Calculated properties

The Mo interstitial (Mo<sub>i</sub>) in alpha-aluminum oxide (charge +1, spin 1/2, about Ci symmetry, nucleus: Al with 6 O at 1.84 to 1.98 Å, 3.69 Å from the atom with the most spin, mean of 2 alike) was studied in DD-PBE0 on HSE06 geometries, where its spin density integrated over the atom's Voronoi cell equals 0.001 electrons.
A Si atom (bonded to 4 O at 1.60 to 1.74 Å; 2.9 Å from the defect's centre; 0.3 Å into the amorphous SiO2 from the interface) at an O vacancy (charge 0; 1.3 Å into the amorphous SiO2 from the interface) in a stack of a-SiO<sub>2</sub>/β-Ga<sub>2</sub>O<sub>3</sub>(-201) was studied in PBEsol ΔSCF on HSE06 geometries (remark: atoms' shifts narrowly missed their lab check; one small model of the interface; the frozen core made Si's shifts 12% too large in test molecules), where its Si 2p chemical shift relative to the same atom in the absence of the defect equals 0.15 eV, its initial-state term of ΔE<sub>B</sub>(Si 2p) relative to the same atom in the defect-free model equals 0.25 eV and its final-state term of ΔE<sub>B</sub>(Si 2p) relative to the same atom in the defect-free model equals -0.10 eV.
Zr_Mo–H_ad complex in free-standing monolayer 2H-MoTe<sub>2</sub> was studied in dielectric-dependent range-separated hybrid r²SCAN (remark: the same atoms are lower as another defect; a charge is only barely stable; such values missed their lab check), where its (+/0) thermodynamic transition level above the valence band edge equals 0.13 eV, its (+/0) thermodynamic transition level below the conduction band edge equals 1.78 eV and its (+1/0) charge transition level relative to the vacuum level equals -5.27 eV.
The reaction Hf-O + NH3 → Hf-NH2 + H-O of one molecule with one Hf-O bond in vitreous Hf<sub>2</sub>Si<sub>2</sub>O<sub>5</sub>N<sub>2</sub> (a single 1.96 Å bond, picked for its low product energy, between the attacked Hf (bound to 6 O) and the leaving O (bound to 2 Hf, bond angle 147°)) was studied in transition-state theory on r²SCAN+rVV10 (remark: not checked against measurements; a learned potential made the glass; other bonds change too; may be several orders of magnitude too high; the search is unsure in glasses with a metal; the attacked bond doesn't fully break; no tunnelling or back reaction), where its log10 of the reaction rate per bond in s⁻¹ at 25 °C, in equilibrium with the gas at 1 bar equals -7.8.
An O atom (bonded to 4 In; 3.07 Å from the defect) at an O vacancy holding one H (charge -1; as H on metal; the missing O was bonded to 4 In; nearest metals In at 1.7 Å, In at 2.4 Å, In at 2.4 Å, In at 2.8 Å and Zn at 3.4 Å) in amorphous In-Zn oxide (In:Zn = 5:1) was studied in LAK on r²SCAN geometries (remark: such values missed their lab check; a learned potential made the glass; metals trap two of the electrons, and in HSE06 such forms are almost never as stable as charge +1), where its C_Q(¹⁷O) equals 2.78 MHz.
Within HSE06 (partly with r²SCAN force constants) + T-matrix and Boltzmann transport, Ag on the Al site (Ag<sub>Al</sub>) in wurtzite aluminum nitride (q = +1, S = 3/2, n<sub>def</sub> = 1×10²⁰ cm⁻³, without phonon–carrier scattering, orientational average) (remark: the same calculation in r2SCAN missed its lab check on dopants that give free carriers; the defect's scattering is probably a little low; leaves out scattering by the defect's spin or reorientation; from a small supercell, whose images affect the defect strongly) is found to have a κ<sub>L</sub> reduction at 300 K of 65 % and an increase in thermal resistivity at 300 K of 5.4 m K/kW.
An ordered monolayer of the carboxylic acid C9H18O2 (R-COOH → RCOO* + H*, R = octyl, H* on a surface anion) on unpassivated (110) face of rutile-structured GeO<sub>2</sub> (areal density 3.74 nm⁻², 2-molecule supercell) was studied in rev-vdW-DF2 (remark: sensitive to the slab's thickness), where its number of gauche torsions along the tails, N<sub>g</sub> equals 0 per cell, its mean molecule–substrate bond count equals 1.5 per molecule and its mean molecule–substrate oxygen–germanium bond distance equals 2.01 Å.
Within DFT-r2SCAN, Sn on the Hf site paired with the Cu interstitial (Sn<sub>Hf</sub>–Cu<sub>i</sub>) in monoclinic hafnia (charge state -1) is found to have an average Bader charge of 3 O atoms 2.1 Å from the defect center of -1.30 e, a Bader partial charge q on one oxygen atom lying 2.5 Å from the defect center of -1.33 e, an average Bader charge of 2 O atoms 2.9 Å from the defect center of -1.30 e, a Bader partial charge q on one hafnium atom lying 3.0 Å from the defect center of 2.64 e, an average Bader charge of 2 O atoms 3.1 Å from the defect center of -1.33 e and a Bader partial charge q on one hafnium atom lying 3.2 Å from the defect center of 2.63 e.
the reaction MoCl5* → MoCl4* + Cl* on Si-terminated tetragonal MoSi2(112) precovered with 4.8 Cl per nm² (1.24 nm² cell) was studied in harmonic transition-state theory on RPBE//rev-vdW-DF2 (remark: the surface itself rearranges; the layer rearranges into a higher form than its reference, and a lower one may exist; it may split as it lands; may be too fast, as any rise to the separated fragments isn't counted; the reactant is unbound in this method, so this means little), where its log10 of the forward rate coefficient in s⁻¹ at 200 °C equals 7.7, its log10 of the forward rate coefficient in s⁻¹ at 300 °C equals 8.6 and its log10 of the forward rate coefficient in s⁻¹ at 400 °C equals 9.3.
Within r²SCAN ΔSCF, a Zn atom (neighbours O at 2.01, 2.01 and 2.04 Å; H at 1.68 Å; nearest metal Zn at 2.79 Å; 1.68 Å from the defect) at an O vacancy holding one H (charge +1; as H on metal; the missing O was bonded to 2 In and 2 Zn; nearest metals Zn at 1.9 Å, In at 2.1 Å, Zn at 2.6 Å, In at 3.0 Å and In at 3.6 Å) in amorphous oxide of In and Zn in the atomic ratio 1:1 (remark: not checked against measurements; a learned potential made the glass; without the cell's charged background, about 0.2 eV higher per unit of positive charge) is found to have a Zn 2p core-level binding energy shift relative to the Zn average in the defect-free film of 0.16 eV.
Within r²SCAN with a full core hole, the O atom (of those within 4 Å) whose 1s level changes most at an O vacancy (charge +2) in amorphous oxide of Ga and Zn in the atomic ratio 2:1 (remark: such values missed their lab check; a learned potential made the glass; some sites include a lasting rearrangement of the glass) is found to have a mean O K-edge NEXAFS onset of the 9 sites having 3 Ga as bonded neighbours (threshold of 0.25 Mb, spectra broadened by 1 eV and calibrated to the experimental peak of ZnO) of 532.73 eV, a mean O K-edge onset energy of the 3 sites coordinated by 3 Ga and 1 Zn (at a cross section of 0.25 Mb, 1 eV broadening, aligned to the experimental ZnO peak) of 532.72 eV, a mean O K-edge onset energy of the 3 sites coordinated by 1 Ga and 3 Zn (at a cross section of 0.25 Mb, 1 eV broadening, aligned to the experimental ZnO peak) of 532.28 eV, a center of gravity of the O K-edge absorption from 528 to 548 eV (mean of 34 sites, 1 eV broadening, energy scale calibrated to the measured ZnO peak) of 538.69 eV, a lowest of 34 site-resolved oxygen K-edge absorption centroids (taken from 528 to 548 eV, spectra broadened by 1 eV and calibrated to the experimental ZnO peak) of 538.36 eV and an O K-edge absorption centroid (528–548 eV, 1 eV broadening, calibrated to the measured ZnO peak, maximum over 34 sites) of 539.14 eV.
Re on the In site (Re<sub>In</sub>) in ordered In<sub>0.5</sub>Al<sub>0.5</sub>P in No. 115 (optimal growth conditions for doping, Re at -0.13 eV and In at -0.1 eV on a chemical-potential scale where the pure elements are 0) was studied in r²SCAN with HSE06 band edges (remark: not checked against measurements), where its formation energy with the Fermi level at midgap equals 2.65 eV.
Within rev-vdW-DF2, CHOH on θ-CuAl<sub>2</sub>(101), Al/Cu termination is found to have a net Bader charge of the adsorbate of -1.18 e, a Δφ on adsorption at 1.41 nm² per adsorbate of -0.18 eV and a highest harmonic wavenumber of the adsorbate of 3471 cm-1.
gaseous Ru(PhEt)(cod) (name: (1,5-cyclooctadiene)(ethylbenzene)ruthenium) was studied in binary-encounter-Bethe (BEB) theory on Hartree-Fock orbitals with an ωB97M-V threshold (remark: not checked against measurements), where its electron collisional ionisation rate coefficient in a Maxwellian plasma with kT_e = 2 eV equals 2.4e-15 m³/s.
Within HSE06 ΔSCF on r²SCAN+rVV10 geometries, a C atom (bonded to 3 H and O) of intact adsorbed MeOH on fluorinated wurtzite ZnO(10-10), with 11.9 F per nm² (coverage 0.75 per nm²) (remark: not checked against measurements; the surface is metastable, as it has a lower form) is found to have a shift in carbon 1s binding energy from that of C bonded to 3 H and O in methanol vapor of 0.12 eV.
F diffusion along the coincidence interface of Cu(111) with N-terminated TiN(111) (matched at 4:3 surface cells, rotated by 30°, TiN strained by -2.4% and -2.4%) was studied in RPBE (remark: the same calculation in r2SCAN missed its lab check; an idealized interface; some host atoms leave their sites in the lowest form), where its activation energy difference relative to bulk diffusion, along the easiest direction equals -0.47 eV and its difference between grain-boundary and bulk activation energies plus segregation energy (lowest-barrier direction) equals -1.38 eV.
4-atom zinc cluster on the (111) surface of iridium (adsorption only, no surface reaction) was studied in DFT-PBEsol (remark: the same calculation in r2SCAN+rVV10 missed its lab check; a larger cell may hold a lower, longer shape), where its heaped or upright minus flat-lying energy difference equals 0.99 eV.
diffusion of boron in bulk rhodium was studied in DFT-r2SCAN (remark: this method missed its lab check), where its ΔE<sub>m</sub>, B interstitial equals 2.17 eV.
Within binary-encounter-Bethe (BEB) theory on G0W0 levels//ωB97X-D3(BJ), gaseous Ru(Me-amd)(CO)2 (name: dicarbonyl(N,N'-dimethylacetamidinato)ruthenium) (remark: not checked against measurements) is found to have a total electron-impact ionization cross section at 8 eV of 0.0905 Å², a total electron-impact ionization cross section at 10 eV of 0.924 Å², a total electron-impact ionization cross section at 12 eV of 2.34 Å², a total electron-impact ionization cross section at 15 eV of 4.80 Å², a total electron-impact ionization cross section at 20 eV of 10.7 Å² and a total electron-impact ionization cross section at 30 eV of 19.3 Å².
Within HISS, V_O with NH added near the interface of o-HfO<sub>2</sub>(100) on a-SiO<sub>2</sub> (at a depth of 0.7 Å in orthorhombic HfO<sub>2</sub>, measured from interface 1) (remark: one site in one model; a lower state of another sort isn't counted; the passivant doesn't stay bonded at the defect; includes a wider rearrangement of the stack; its depth differs with its charge; not checked against measurements) is found to have a binding energy (positive if bound) relative to a free NH radical (Fermi level at the VBM of orthorhombic HfO2) of 11.64 eV.
Within rev-vdW-DF2, Mo(PF<sub>3</sub>)<sub>6</sub> adsorbed on CO-precovered Mo(110) with 8.0 CO per nm² (in-plane cell area 1.75 nm²) is found to have a net Bader charge of the adsorbate of -0.02 e, an adsorption-induced work function change of -0.11 eV and a highest harmonic wavenumber of the adsorbate of 912 cm-1.
the aqueous oxidation of the Ge-Ge bond of Ge(OGeH3)3-GeH3 (a cluster model of germanium under its native oxide) by HO2⁻ (3 more waters included explicitly, 1 mol dm⁻³ etchant, oxidation proceeds stepwise) was studied in ωB97M-V/SMD//B3LYP-D4 (remark: this method missed its lab check; probably too high, as this functional overestimates saddles with a long O-O bond; ωB97M-V's barriers for Ge and SiGe are far above those from measured etch rates), where its Δ‡G at 25 °C (greatest increase from the reactants or any preceding local minimum) equals 76.4 kJ mol⁻¹, its log10 k (Eyring, per bond, k in s⁻¹, 25 °C, 1 M etchant) equals -0.6 and its log10 of the bimolecular Eyring rate constant per bond (L mol⁻¹ s⁻¹, 25 °C, dilute limit) equals -0.6.
Within DFT-r2SCAN, C on the S site paired with a S vacancy defect (C<sub>S</sub>–v<sub>S</sub>) in tungstenite (tungsten disulfide) in No. 194 (2H polytype, at the measured lattice, charge 0, C3v symmetry, local vibrational mode: the highest of 2, 2-fold degenerate) is found to have a ¹²C→¹³C isotope shift of the harmonic frequency for the defect's C atom of -29.7 cm-1.
Within HSE06 on r²SCAN geometries, an In atom (bonded to 6 O; 3.61 Å from the defect) at an O vacancy holding one H (charge -1; as H on metal; the missing O was bonded to 1 In, 1 Ga and 1 Zn; nearest metals Zn at 1.5 Å, In at 2.1 Å, Ga at 2.5 Å, Zn at 3.3 Å and Zn at 3.4 Å) in amorphous indium gallium zinc oxide with an atomic ratio of In:Ga:Zn = 5:1:3 (remark: such values missed their lab check, which had only other elements; a learned potential made the glass; it may ionize in a larger cell; metals trap two of the electrons, and in HSE06 such forms are almost never as stable as charge +1; the sign means little, as η is near 1) is found to have a ¹¹⁵In NQCC (C_Q) of 127 MHz.
An N atom (in C9H17HfN2; bonded to 2 C and Hf; one of 2 alike) of reacted HfCp(NMe2)3 (split into C9H17HfN2 (on Ge) and C2H6N (on Si)) on p(2×2) asymmetric-dimer phase of clean Si<sub>0.5</sub>Ge<sub>0.5</sub>(100) (surface coverage 0.82 nm⁻²) was studied in r²SCAN+rVV10 (remark: one random arrangement of the alloy; other products may be lower), where its min. N-C bond distance equals 1.44 Å, its largest bonded N–C distance equals 1.45 Å, its r(N-Hf) equals 2.03 Å and its height h above the top non-H atom of the adsorbate-free slab equals 3.5 Å.
A Ga atom (bonded to 4 O; 3.08 Å from the defect) at an O vacancy (charge +2; the missing O was bonded to 1 Ga and 3 Zn; nearest metals Zn at 2.3 Å, Zn at 2.4 Å, Zn at 2.5 Å, Ga at 3.1 Å and Zn at 3.4 Å) in amorphous oxide of Ga and Zn in the atomic ratio 1:5 was studied in HSE06 on r²SCAN geometries (remark: such values missed their lab check; a learned potential made the glass; includes a lasting rearrangement of the glass), where its ⁷¹Ga quadrupole coupling constant (C_Q) equals 24.5 MHz.
An O atom (bonded to 2 Ga and 1 Zn; 3.91 Å from the defect) at interstitial H (charge +1; as a hydroxyl; nearest metals Zn at 2.5 Å, Ga at 2.6 Å, In at 2.6 Å, In at 2.7 Å and In at 2.7 Å) in amorphous indium gallium zinc oxide with an atomic ratio of In:Ga:Zn = 2:3:1 was studied in LAK on r²SCAN geometries (remark: such values missed their lab check; a learned potential made the glass), where its C_Q(¹⁷O) equals 5.00 MHz.
Within rev-vdW-DF2, the band of the O-H stretch of weakly hydrogen-bonded OH bonded to Si (the 3rd highest in wavenumber of 3 such; one mode per cell) at the reacting site after the step Hf-O-H* + TiCl4 → Hf-O-TiCl3* + HCl (earlier: HfCl4 binds at O-H and loses Cl as HCl, then H2O replaces the grafted group's Cl with OH, releasing HCl (three times)) on OH-terminated α-cristobalite SiO<sub>2</sub>(101) with 4.9 single Si-OH groups per nm² (in-plane cell area of 1.6 nm²) (remark: such values missed their lab check in r2SCAN+rVV10; the product may have lower forms) is found to have a harmonic frequency of 3466 cm-1.
A C atom (bonded to 3 H and N; one of 10 alike) of intact adsorbed Ta(NMe2)5 on bare GaAs(110) (coverage 0.74 per nm²) was studied in HSE06 ΔSCF on r²SCAN+rVV10 geometries (remark: its lab check passed, but had no case like this), where its C 1s core ionization energy (relative to the vacuum level of the surface with no adsorbate, calibrated using one experimental peak) equals 290.35 eV.
Within ωB97M-V//ωB97X-D3(BJ), the product complex of the gas-phase protolysis Rh(EtCp)(CO)2 + N2H4 → Rh(NH2NH)(CO)2 + EtCpH (singlet; EtCpH: 1-ethylcyclopentadiene) (remark: not checked against measurements) is found to have an enthalpy change from the free reactants at 298 K of 60.3 kJ mol⁻¹.
the first intermediate along the reaction coordinate for breaking the Si-N bond of Si(NH<sub>2</sub>)F<sub>2</sub>-NHSiH<sub>3</sub> (a cluster representing silicon nitride) with H<sub>2</sub>F<sub>3</sub>⁻ in aqueous medium (3 further explicit waters, etchant at 1 mol/L, associative path; at this point: adduct) was studied in B3LYP-D4/C-PCM, where its silicon–nitrogen separation along the bond to the leaving group equals 1.738 Å.
An added O atom (bonded to 2 Si at 1.66 to 1.98 Å and 1 Al at 1.91 Å; 0.4 Å into the amorphous SiO2 from the interface) at interstitial O (charge -2; 0.4 Å into the amorphous SiO2 from the interface) in a stack of amorphous Al<sub>2</sub>O<sub>3</sub>/amorphous SiO<sub>2</sub> heterostructure was studied in PBEsol ΔSCF on HSE06 geometries (remark: atoms' shifts narrowly missed their lab check; one small model of the interface; includes a wider rearrangement of the stack; atoms move off their sites; a lower structure may be missing; includes this model's interface dipole; not converged with the cell's size), where its E<sub>B</sub> − ⟨E<sub>B</sub>⟩ for O 1s (average taken inside the amorphous Al<sub>2</sub>O<sub>3</sub> without the defect) equals -0.77 eV and its O 1s ΔBE (initial-state part, ref. mean BE inside a-Al<sub>2</sub>O<sub>3</sub> without the defect) equals -0.83 eV.